crystal  space group  theory  result
PbN2S2  P212121  r2SCAN+rVV10  formation energy 0.21 eV per atom
K2NaBi  Fm-3m  r2SCAN+rVV10  calculated least direct gap 0.34 eV